## splitting of CF3C(O)2CC(CF3)O* into co-products CC(CF3)O* and CF3C(O)O* on the (211) face of rhodium
rev-vdW-DF2 results
C-C distance in the transition state (breaking bond): 2.05 Å
magnitude of the transition state's imaginary frequency (rigid slab): 402 cm-1
net Bader charge on the adsorbate in the transition state: -1.43 e
zero-point correction to the forward barrier: -0.04 eV

## splitting of CHCHCCO* into co-products CHCHC* and CO* on the (10-15) face of ruthenium
rev-vdW-DF2 results
C-C distance in the transition state (breaking bond): 1.65 Å
magnitude of the transition state's imaginary frequency (rigid slab): 198 cm-1
net Bader charge on the adsorbate in the transition state: -1.13 e
zero-point correction to the forward barrier: -0.06 eV